Simulation summary

With PBE0-D3(BJ), we obtain for the gas-phase reaction GeMe3(iBu) → GeMe3 + iBu an initial-state Ge-C bond length for the ligand that is lost of 1.965 Å, a Σ(Wiberg-Mayer bond orders) to the leaving ligand of 0.89, a k_rel (relaxed force constant) of the bond undergoing dissociation of 244 N/m, a Bader charge of the leaving ligand in the reactant of -0.38 e and a vertical electronic dissociation energy (unrelaxed fragments) of 362 kJ mol⁻¹.

Calculations on the gas-phase reaction GeH2(CO) → GeH2 + CO with PBE0-D3(BJ) yield an initial-state Ge-C bond length for the ligand that is lost of 2.006 Å, a Σ(Wiberg-Mayer bond orders) to the leaving ligand of 1.00, a k_rel (relaxed force constant) of the bond undergoing dissociation of 131 N/m, a Bader charge of the leaving ligand in the reactant of -0.13 e and a vertical electronic dissociation energy (unrelaxed fragments) of 101 kJ mol⁻¹.

Calculations on the gas-phase reaction GeH3Ph → GeH3 + Ph with PBE0-D3(BJ) yield an initial-state Ge-C bond length for the ligand that is lost of 1.939 Å, a Σ(Wiberg-Mayer bond orders) to the leaving ligand of 0.93, a k_rel (relaxed force constant) of the bond undergoing dissociation of 275 N/m, a Bader charge of the leaving ligand in the reactant of -0.39 e and a vertical electronic dissociation energy (unrelaxed fragments) of 378 kJ mol⁻¹.

With PBE0-D3(BJ), we obtain for the gas-phase reaction GeMe2 → GeMe + Me (remark: a structure keeps a stray imaginary mode) an initial-state Ge-C bond length for the ligand that is lost of 1.991 Å, a Σ(Wiberg-Mayer bond orders) to the leaving ligand of 0.97, a k_rel (relaxed force constant) of the bond undergoing dissociation of 212 N/m, a Bader charge of the leaving ligand in the reactant of -0.43 e and a vertical electronic dissociation energy (unrelaxed fragments) of 315 kJ mol⁻¹.